First-principles data

r²SCAN+rVV10 on rescaled PBEsol geometries run on nickel silicide (NiSi2), close-packed ledge of type A, with a fourfold microfacet, on (111)-oriented surfaces, CaF2-type, no reconstruction, step one layer high (remark: this method missed its lab check) finished: E_step per unit length (extrapolated to L → ∞ from terrace widths L = 5.5–15.4 Å) = 200.7 meV/Å
LDA on rescaled PBEsol geometries run on Ni (Fm-3m), close-packed ledge of type A, with a fourfold microfacet, on (111)-oriented surfaces, single-layer height, without reconstruction (remark: the same calculation in r2SCAN+rVV10 missed its lab check) finished: E_step per unit length (extrapolated to L → ∞ from terrace widths L = 5.7–12.0 Å) = 192.2 meV/Å